DFT results

Within MACE-MPA-0 (machine-learned potential), Al₂AsSb [R3m] is found to have an elastic stiffness constant C44 of 24.63 GPa.